Computed values

| crystal | space group | method | result | experimental value |
|---|---|---|---|---|
| rhombohedral Bi₆PoO₁₂ | R-3 | HSE | computed minimum direct energy gap 2.29 eV | - |
| rhombohedral KRhSe₂ | R-3m | r2SCAN+rVV10 | computed minimum direct energy gap 1.23 eV | - |
| triclinic Ti₃Po₂O₁₀ | P-1 | HSE | computed minimum direct energy gap 3.32 eV; computed band-gap energy (incl. SOC) 2.61 eV; theoretical density 6.79 g/cm3; ΔE vs. competing phases 49 meV/atom | - |
| orthorhombic ZnGaO(PO₄) | Pnnm | HSE | computed minimum direct energy gap 4.74 eV; computed band-gap energy (incl. SOC) 4.37 eV | - |
| orthorhombic RbAl₃GeSb₂ | Ama2 | HSE | computed minimum direct energy gap 0.57 eV; computed band-gap energy (incl. SOC) 0.26 eV; theoretical density 3.83 g/cm3; ΔE vs. competing phases 33 meV/atom | - |
| orthorhombic ZnAs | - | HSE | computed minimum direct energy gap 1.37 eV | - |
| LiZnAlP2 | I212121 | r2SCANh | computed minimum direct energy gap 2.13 eV; theoretical density 3.06 g/cm3; ΔE vs. competing phases 46 meV/atom | - |
| monoclinic YMgSi₂O₅N | C2 | HSE | computed minimum direct energy gap 6.52 eV; computed band-gap energy (incl. SOC) 6.48 eV | - |
| rhombohedral LiYSn₃Te₅ | R3m | HSE06+D3 | computed minimum direct energy gap 0.82 eV; theoretical density 6.21 g/cm3; ΔE vs. competing phases 28 meV/atom | - |
| LaZnON | R3m | HSE | computed minimum direct energy gap 3.58 eV; theoretical density 5.12 g/cm3; ΔE vs. competing phases 179 meV/atom | - |
| triclinic HgTi₂O₅ | P-1 | r2SCANh | computed minimum direct energy gap 4.12 eV; theoretical density 6.06 g/cm3 | - |
| triclinic BaPdSc₄O₄(OH)₈ | P-1 | HSE | computed minimum direct energy gap 3.77 eV; computed band-gap energy (incl. SOC) 3.45 eV | - |
| rhombohedral TlAl₃Te₅ | R32 | HSE | computed minimum direct energy gap 2.08 eV | - |
| orthorhombic SnS | Pnma | HSE06+D3 | computed minimum direct energy gap 1.21 eV; theoretical density 5.43 g/cm3; ΔE vs. competing phases -101 meV/atom | smallest direct gap 1.3 eV (orthorhombic), density 5.08 g/cm³ (288 to 298 K) |
| PbSe4 | P1 | HSE | computed minimum direct energy gap 1.39 eV; computed band-gap energy (incl. SOC) 0.90 eV | - |
| triclinic SrPbLa₂Ni₂Ru₂O₁₂ | P1 | HSE | computed minimum direct energy gap 2.14 eV | - |